| Formula | Space group | Case | Method | Remark | Result |
|---|---|---|---|---|---|
| the aqueous cleavage of the Hf-N bond of Hf(OH)3-NH2 (a cluster model of the oxidised surface of a nitride of Hf) by HF2⁻ | - | 3 further explicit waters, etchant at 1 mol/L, a path on which the metal first binds the new group | LC-ωPBE-D3(BJ)/SMD//B3LYP-D4 | this method missed its lab check; includes the metal's uptake of water; the metal may hold too few waters | free energy of the product complex with respect to the isolated reactants at 25 °C -180.4 kJ mol⁻¹ |
| the aqueous equilibrium [Hf(OH)6]²⁻ + H3PO4 ⇌ [Hf(HPO4)(OH)4(H2O)]²⁻ + H2O | - | ligand, in any protonation state: phosphate | r²SCAN-D4/SMD//B3LYP-D4 with 12 explicit outer waters | not checked against measurements, and ωB97M-V/SMD's mean absolute error on binding constants is 1.8 log units; a structure keeps a stray imaginary mode | log_10 K (25 °C) 11.3 |
| Si0.5Ge0.5(100)-(2×1) surface with one H on each dimer atom, after Br has replaced 6.5 H per nm² | - | in-plane supercell area: 1.23 nm2 | HSE06//r²SCAN+rVV10 | one random arrangement of the alloy; r2SCAN+rVV10 missed its lab check on level shifts | highest occupied state of the slab's upper half relative to the vacuum level -6.25 eV; CBM of the slab's upper half vs. vacuum -4.59 eV |
| polar Pca2₁ phase of Hf0.5Zr0.5O2 with 6.25 cat.% Gd and compensating vacancies on 1.56% of O sites | - | ε = -3% (biaxial), (111) film, Hf15Zr15Gd2O63 SQS supercell, uniform P reversal along the tetragonal-mediated path | r²SCAN+rVV10 | 4f levels left out | saddle-point volume per cation site 33.18 Å³; computed electronic band gap (at the transition state) 4.03 eV |
| Nb-N bond-breaking reaction in wet etching of an oxidized niobium nitride surface (modeled as the cluster NbO(OH)2-NHNbO(OH)2) by aqueous HF2⁻ | - | explicit solvation by 3 further H2O, 1 mol dm⁻³ etchant, mechanism in which the metal first coordinates the new ligand | ωB97M-V/C-PCM//B3LYP-D4 | this method missed its lab check; includes the metal's uptake of water; the metal may hold too few waters; forms with a further bridge, which can be much lower, were left out | complexation free energy at 25 °C (reactant complex minus separated reactants) -69.5 kJ mol⁻¹; ΔG‡(TS1) vs. separated reactants (Nb–F formation, 25 °C) -19.5 kJ mol⁻¹; Gibbs energy change at 25 °C from the separated reactants to the first intermediate (bond uncleaved, metal bearing a new group other than water) -124.5 kJ mol⁻¹; ΔG‡(TS2) with respect to the separated reactants for Nb–F bond formation at 25 °C -121.4 kJ mol⁻¹; G_rel of intermediate 2 after coordination of a new non-water ligand to the metal and before bond cleavage (25 °C, reference: separated reactants) -131.6 kJ mol⁻¹; free energy of the product complex with respect to the isolated reactants at 25 °C -137.2 kJ mol⁻¹ |
| gaseous LaF2 | - | name: lanthanum difluoride | CCSD(T)//ωB97X-D3(BJ) | not checked against measurements; the ion may have a lower form | electron affinity (adiabatic) 1.09 eV; vertical electron detachment energy of the anion 1.21 eV |
| gaseous Mo(CH2CHCHCH2)3 | - | 10 Pa in a N2 background of 100 Pa | unimolecular rate theory on r²SCAN-D4//PBE0-D3(BJ) | the same calculation in ωB97M-V missed its lab check on main-group rates; the fastest channel needs a change of spin, so may be far slower; a ground state's spin is unsure | log10 of an upper bound on the total one-step unimolecular decomposition rate in s⁻¹ at 100 °C -0.5; log10 of an upper bound on the total one-step unimolecular decomposition rate in s⁻¹ at 200 °C 4.0; log10 of an upper bound on the total one-step unimolecular decomposition rate in s⁻¹ at 300 °C 5.9; log10 of an upper bound on the total one-step unimolecular decomposition rate in s⁻¹ at 400 °C 6.5; lower bound on the temperature at which the total one-step unimolecular decomposition rate reaches 0.01 s⁻¹ 75 °C |
| non-crystalline Ga2O3 | - | Ga atom (bonded to 4 O; 2.78 Å from the defect) at an O vacancy holding two H (charge +2; as one H on metal and a hydroxyl; the missing O was bonded to 3 Ga; nearest metals Ga at 1.8 Å, Ga at 1.9 Å, Ga at 2.2 Å, Ga at 2.8 Å and Ga at 2.9 Å) | r2SCAN | such values missed their lab check; a learned potential made the glass | ⁷¹Ga quadrupolar coupling constant C_Q 18.6 MHz; asymmetry parameter η of the electric field gradient tensor 0.48 |
| Cl substituting for Si at the coincidence interface of B20 CoSi(001) with Ta-terminated WC-type TaN(0001) | - | 1.54 nm² of interface per solute atom, surface cell ratio 8:21, relative rotation 0°, residual TaN strain -0.5% / -1.5% | RPBE | not checked against measurements; an idealized interface, with no sites tried inside the TaN; the interface was relaxed in a higher electronic state | segregation energy at the most stable site, relative to a substitutional site in bulk CoSi (negative = favorable segregation) -1.99 eV |
| interstitial O in amorphous In-Ga-Zn oxide (In:Ga:Zn = 3:1:1) | - | at a site where it rests at charge 0 as a peroxide ion, with O bonded to In at 2.16 Å, In at 2.26 Å, In at 2.42 Å, and O bonded to In at 2.23 Å, In at 2.30 Å, In at 2.35 Å | r2SCAN | a learned potential made the glass; not checked against measurements, and a related check on crystals missed; a single hole may be bound too weakly; one site in one model | (0/1-) thermodynamic transition level below the conduction band edge 0.03 eV; (1-/2-) thermodynamic transition level below the conduction band edge 0.50 eV; (0/1-) thermodynamic transition level above the valence band edge 1.20 eV; (1-/2-) thermodynamic transition level above the valence band edge 0.73 eV |
| reaction Cu(iPr-amd)* + O* → Cu(CH3CH(CH3)NC(CH3)NC(CH3)CH3)* + OH* on Cu(111) | - | iPr-amd: N,N'-diisopropylacetamidinate | optB88-vdW//rev-vdW-DF2 | the same calculation in rev-vdW-DF2 missed its lab check | activation energy E_a (reference: reactants adsorbed separately) 0.74 eV |
| dissociative electron attachment to gas-phase CBr2I2 yielding I⁻ and CBr2I | - | - | B2GP-PLYP-D3(BJ)//ωB97X-D3(BJ) | not checked against measurements | thermochemical threshold E_th(0 K) -1.23 eV |
| MgAl2O4 spinel | No. 227 | Cr atom occupying a Mg lattice site | DD-RSH-CAM | - | distance between Cr and its nearest neighbor O in the +4 charge state 1.60 Å; off-center displacement of Cr (charge state +4) 0.02 Å; distance between Cr and its nearest neighbor O in the +3 charge state 1.68 Å; off-center displacement of Cr (charge state +3) 0.01 Å; distance between Cr and its nearest neighbor O in the +2 charge state 1.77 Å; off-center displacement of Cr (charge state +2) 0.00 Å |
| Ti–O bond cleavage in Ti(OH)2F-OTi(OH)3 (a cluster model of TiO2) by HF2⁻ in aqueous solution | - | 3 additional explicit water molecules, 1 M etchant, alternative to the lowest pathway found, incoming group binds to the metal first | ωB97M-V/SMD//B3LYP-D4 | this method missed its lab check; the metal has fewer neighbors than in many solids, so may react far more easily than its film; the metal may hold too few waters; ωB97M-V's barriers on metals are below measured ones; forms with a further bridge, which can be much lower, were left out | Gibbs free energy barrier at 25 °C (largest rise from the reactants or any preceding minimum) 66.0 kJ mol⁻¹ |
| surface V_Al on RuAl(100) (CsCl prototype, Al termination) | - | unreconstructed surface, lowest-energy termination | RPBE + transition-state theory with r²SCAN vibrations | the same calculation in r2SCAN missed its lab check on pure metals' adatoms; uses lower magnetic states in which it wasn't relaxed | log10[D_defect (cm²/s)] at T = 300 °C -13.6; log10 of the surface mass-transport diffusivity δD (cm³/s) at 100 °C, stoichiometric crystal -42.1; log10 of the surface mass-transport diffusivity δD (cm³/s) at 300 °C, stoichiometric crystal -30.3; log10 of the surface mass-transport diffusivity δD (cm³/s) at 400 °C, stoichiometric crystal -27.0 |
| W5Si3 | I4/mcm | Si vacancy, the 8h Si site | PBEsol + dilute-defect thermodynamics | not checked against measurements | low-temperature effective formation energy at exact stoichiometry 1.70 eV |
| a-InGaZnO (In:Ga:Zn = 1:3:6) | - | Zn atom (neighbours O at 1.90, 1.94 and 2.08 Å; H at 1.72 Å; nearest metal In at 2.84 Å; 1.72 Å from the defect) at an O vacancy holding two H (charge 0; as two H on metals; the missing O was bonded to 1 In, 1 Ga and 1 Zn; nearest metals Ga at 2.2 Å, Zn at 2.2 Å, In at 2.3 Å, Zn at 3.3 Å and Zn at 3.5 Å) | LAK on r²SCAN geometries | such values missed their lab check; a learned potential made the glass | ⁶⁷Zn quadrupolar coupling constant C_Q 24.9 MHz; asymmetry parameter η of the electric field gradient tensor 0.59 |
| reaction Mo(CH2CHCH2)Cp(CO)2(g) + 3 chd(g) → Mo(s) + 3 C6H6(g) + 8/3 CH3CHCH2(g) + 2 CO(g) | - | chd: 1,3-cyclohexadiene | r²SCAN+rVV10//rev-vdW-DF2 | this method missed its lab check, putting depositions too far uphill | reaction energy from total electronic energies 0.10 eV; reaction free energy at 200 °C with each gas at 1 bar -2.89 eV; reaction free energy at 300 °C with each gas at 1 bar -3.46 eV; reaction free energy at 400 °C with each gas at 1 bar -4.03 eV |
| Si dangling bond back-bonded to three C atoms near the interface of SiO2 on the polar (0001) and (000-1) faces of 4H-SiC | - | 0.8 Å into the 4H-SiC from interface 1, the Si face, (0001), of 4H-SiC against SiO2, total charge -1, reaction: Si-H + H in a bond of the channel → bare Si + H2 | HISS + transition-state theory with a kT/h prefactor | one path at one site in one model; the bonds that change differ from those named; an end point may not be fully relaxed; more than one step, with one saddle converged; the reactants have a lower arrangement; the same calculation in HSE06 missed its lab check | lg(k_f/s⁻¹), ZPE-corrected, at 125 °C 9.9; lg(k_f/s⁻¹), ZPE-corrected, at 400 °C 11.4 |
| unsupported 6-cation-layer Hf0.5Zr0.5O2 (101) slab cleaved from the tetragonal P42/nmc phase | - | indexed on a 3.6 × 3.6 × 5.2 Å cell, Hf and Zr in alternate planes, bare, doped with 2 Gd for Hf and 1 O vacancy per 45 Å² cell, dopants in the middle layers | r²SCAN+rVV10 | not checked against measurements; the doped film is only metastable | dopant solution energy (bixbyite Gd2O3 consumed, monoclinic HfO2 formed) -0.230 eV per Gd; unsigned change in vacuum-level step relative to the undoped film 0.48 eV |
| aqueous equilibrium [WO3(OH)]⁻ + C2H4O2 + H2O ⇌ [WO2(C2H3O2)(OH)2(H2O)]⁻ | - | ligand, in any protonation state: acetate | r²SCAN-D4/SMD//B3LYP-D4 with 12 explicit outer waters | not checked against measurements, and ωB97M-V/SMD's mean absolute error on binding constants is 1.8 log units | log_10 K (25 °C) 1.4 |
| gas-phase dissociative electron attachment e⁻ + ZnEt(NEtMe) → ZnEt + NEtMe⁻ | - | - | PBE0-D3(BJ)//ωB97X-D3(BJ) | not checked against measurements | thermochemical threshold E_th(0 K) 2.30 eV |
| Si | - | substitutional Ni dopant, charge -2, spin 1, about C3v symmetry, nucleus: Si with 4 Si at 2.33 to 2.36 Å, 3.75 Å from the atom with the most spin, mean of 3 alike | HSE06 | the isotropic part lacks core polarization | isotropic hyperfine interaction with the ²⁹Si nucleus -10.4 MHz; ²⁹Si anisotropic hyperfine parameter b (with A∥ = a + 2b) -1.45 MHz |
| the aqueous reaction Si(CH3)(OSiH3)3 + HF → SiF(CH3)(OSiH3)2 + SiH3(OH) | - | undissociated molecules at 1 mol/L in pure water, no explicit solvent | ωB97M-V/SMD//B3LYP-D4 | checked against only a few measurements; the continuum hydrates HF too weakly | reaction Gibbs energy Δ_rG at 25 °C -31.0 kJ mol⁻¹; ΔE_elec of reaction -24.2 kJ mol⁻¹ |
| a-InGaZnO (In:Ga:Zn = 3:2:1) | - | O atom (bonded to 2 In and 2 Zn; 3.18 Å from the defect) at an O vacancy holding two H (charge +2; as one H on metal and a hydroxyl; the missing O was bonded to 2 In, 1 Ga and 1 Zn; nearest metals Ga at 1.9 Å, Zn at 2.4 Å, In at 2.7 Å, In at 3.0 Å and In at 3.7 Å) | LAK on r²SCAN geometries | such values missed their lab check; a learned potential made the glass | ¹⁷O quadrupolar coupling constant C_Q 1.67 MHz |
| amorphous Cu50Zr50 with an Zr vacancy | - | unweighted average over sites | PBEsol on r²SCAN geometries | not checked against measurements; a learned potential made the glass; only 1 site gave a value; sites were chosen for an easy hop of the host's atom | vacancy migration barrier via a neighboring Zr atom 0.25 eV |
| CH3Cl on Al/Sc-terminated Al3Sc(111) | - | - | r²SCAN+rVV10//rev-vdW-DF2 | the same calculation in rev-vdW-DF2 missed its lab check on binding energies | adsorption Gibbs free energy ΔG_ads(T, p) at T = 200 °C and p = 10 Pa, harmonic approximation 0.44 eV; adsorption Gibbs free energy ΔG_ads(T, p) at T = 300 °C and p = 10 Pa, harmonic approximation 0.65 eV; adsorption Gibbs free energy ΔG_ads(T, p) at T = 400 °C and p = 10 Pa, harmonic approximation 0.86 eV |
| perovskite CaTiO3 with 4 Sn for Ti in 8 formula units | - | one quasi-random cell, stress-free, space group P1 | PBEsol | not checked against measurements | computed electronic band gap 3.16 eV |
| removal of CO from gaseous TiCl4(CO) to leave TiCl4 | - | - | PBE0-D3(BJ)//ωB97X-D3(BJ) | not checked against measurements | D_0 0.04 eV |
| non-crystalline InGaZnO4 | - | Ga atom (neighbours O at 1.83, 1.85, 1.86 and 1.92 Å; nearest metal Zn at 2.89 Å; 6.32 Å from the defect) at an O vacancy holding one H (charge 0; as H on metal; the missing O was bonded to 3 In and 1 Zn; nearest metals In at 2.1 Å, Zn at 2.3 Å, In at 2.5 Å, In at 2.8 Å and Ga at 3.0 Å) | r2SCAN | a learned potential made the glass; this form is never the stable one in HSE06 | local s spin magnetization inside the PAW sphere -0.002 electrons; p-orbital spin population in the atom's PAW sphere -0.001 electrons; d-projected spin population within the atomic PAW sphere 0.006 electrons |
| wurtzite-structure GaN with 33.3% of its cation sites occupied by Gd | - | (0001)-oriented film at -3% biaxial strain, single Ga32Gd16N48 special quasirandom structure | r²SCAN+rVV10 | this method missed its lab check | ordinary component of the high-frequency dielectric tensor, E ⊥ c 6.25; ε_∞ parallel to c 6.34 |
| a-InGaZnO (In:Ga:Zn = 1:1:4) | - | Zn atom (bonded to 3 O; to 4 O without the defect; 1.48 Å from the defect) at an O vacancy (charge 0; the missing O was bonded to 4 Zn; nearest metals Zn at 1.5 Å, Zn at 1.8 Å, Zn at 1.9 Å, Zn at 3.2 Å and Zn at 3.3 Å) | r2SCAN | not checked against measurements; a learned potential made the glass; with the core hole its sign may differ | initial-state ΔBE(Zn 1s) vs. the Zn mean in the defect-free film 0.83 eV; initial-state Zn 1s core-level shift (CLS) from the same atom's binding energy in the pristine structure 0.63 eV |